Ga_Hf point defect close to the interface of amorphous HfO2 on amorphous InGa3Zn2O8 (site in the amorphous HfO2 film, 6.1 Å off interface 1, CN = 7 (O)) was studied in HSE (remark: one site in one model; this method missed its lab check), where its isotropic O-17 hyperfine coupling of the atom with the most spin (charge state +2) equals -51.6 MHz.